Calculations on a Ga atom (bonded to 6 O; 3.72 Å from the defect) at an O vacancy (charge +2; the missing O was bonded to 2 In, 1 Ga and 1 Zn; nearest metals Ga at 2.2 Å, Zn at 2.4 Å, In at 2.4 Å, In at 3.0 Å and Zn at 3.4 Å) in amorphous-phase InGaZnO4 with LAK on r2SCAN geometries (remark: such values missed their lab check; a learned potential made the glass) yield a ⁷¹Ga quadrupole coupling constant (C_Q) of 15.1 MHz.
Calculations on a Ga atom (bonded to 4 O at 1.80 to 1.86 Å) in a-In–Ga–Zn–O with cation ratio In:Ga:Zn = 1:4:1 (pristine structure from quench run 1) with HSE06 on r2SCAN geometries (remark: such values missed their lab check; a learned potential made the glass) yield a ⁷¹Ga quadrupole coupling constant (C_Q) of 12.1 MHz.